Simulation summary

At the r2SCAN level, a neutral Se-on-Ag antisite defect (Se_Ag) in AgSe (space group #216) (32 atoms per supercell) shows a density of states within about 0.4 eV of the Fermi level of 0.732 states/eV per atom.
At the PBEsol level, A15 GaNb3 shows a density of states within about 0.4 eV of the Fermi level of 1.252 states/eV per atom.
According to MS2, AlGaPSb (space group #160) has a density of states within about 0.4 eV of the Fermi level of 0.025 states/eV per atom.
At the LDA level, V3Co (space group Pm-3n) shows a density of states within about 0.4 eV of the Fermi level of 1.036 states/eV per atom.
At the r2SCAN+rVV10 level, a neutral S vacancy (V_S) (site 1 of 4) in MoS4Te4W3 (space group #6) (24 atoms per supercell) shows a density of states within about 0.4 eV of the Fermi level of 0.286 states/eV per atom.
According to LDA, As-site Si (Si_As) in AsGa4N3 (space group #156) (on 1 of 4 sublattice sites) has a density of states within about 0.4 eV of the Fermi level of 0.103 states/eV per atom.
According to AM05, a neutral Au vacancy (V_Au) (11-fold site) in Au2Li4SiSn (space group #160) (32 atoms per supercell) has a density of states within about 0.4 eV of the Fermi level of 0.267 states/eV per atom.
According to AM05, HfN4Zr3 (space group #164) has a density of states within about 0.4 eV of the Fermi level of 0.257 states/eV per atom.
According to r2SCAN, AlCu12NiTi2 (space group #42) has a density of states within about 0.4 eV of the Fermi level of 0.554 states/eV per atom and an energy of mixing from TiCu6Al and TiCu6Ni in the Pmm2 structure of 1.796 meV/atom.
According to PBE, HfTa4C5 (space group R-3m) has a density of states within about 0.4 eV of the Fermi level of 0.278 states/eV per atom.
According to PBE, Fe-site Li (Li_Fe) in a sheet of iron(II) sulfide (Li doping level: 25%) (remark: doubtful) has a density of states within about 0.4 eV of the Fermi level of 0.576 states/eV per atom, a spin polarisation near the Fermi level of -7.64 %, a net spin moment of the cell of 2.372 μB and a largest spin moment on one atom of 1.330 μB.
At the PBE level, HfMo2TiO8 (space group Pmmm) shows a density of states within about 0.4 eV of the Fermi level of 0.421 states/eV per atom, a spin polarisation near the Fermi level of 82.37 % and a largest spin moment on one atom of 1.591 μB.